Simulation summary

| compound | space group | system | theory | remark | volume [Å³ per atom] |
|---|---|---|---|---|---|
| ordered Mg0.5Cd0.5Ga2O4 | F-43m | uniaxial strain ε = +2% along [110] | PBEsol | - | 11.1 |
| ordered InP0.75As0.25 | Amm2 | - | AM05 | - | 26.7 |
| GaAl2P3 | Cmc2_1 | Cmc21 configuration, 44% heteroatomic pairs | PBE | - | 20.9 |
| Eu2PtCu2Si5 | Ibam | - | PBE+U | - | 17.5 |
| TaMoS3Se | P3m1 | - | PBE+D3(BJ) | - | 18.6 |
| TiPtSe4 | P2/m | - | rVV10 | - | 22.6 |
| VHfCN | P4/mmm | +2% biaxial strain in the (001) plane | PBE | - | 11.1 |
| SrV2P4O14 | P-1 | - | PBE+U | - | 13.0 |
| Si6Ge3CSn2 | Cm | (001) biaxial strain, ε = -2.25% | PBE | - | 20.9 |
| MnFeCo2 | I-4m2 | - | PBE | not the ground state | 10.6 |
| HfTiVN3 | P3m1 | P = 4 GPa | PET-MAD-S 1.6 (machine-learned potential) | - | 9.8 |
| Ti3Ni3Ge2Si | P-6 | - | PBEsol | - | 13.3 |
| gallium(III) antimonide-I | - | - | LDA | - | 27.8 |
| ordered ZrTa0.5Nb0.5N2 | P-6m2 | - | PET-OMat-S (machine-learned potential) | - | 11.4 |
| PtNiGe | P6_3/mmc | - | SevenNet-l3i5 (machine-learned potential) | - | 13.6 |
| GeSi2O6 | C2 | - | rigid-ion Morse (force field) | - | 13.7 |